compound	space group	functional	Ag 4d orbital occupancy per atom	occupied Ag 4d band centre relative to the VBM [eV]	Ba 5p orbital occupancy per atom	occupied Ba 5p band centre relative to the VBM [eV]	La 5d orbital occupancy per atom	La 4f orbital occupancy per atom
BaLaAgSe2S	Cmcm	r2SCAN+rVV10	9.8	-3.66	6.0	-12.52	1.9	0.2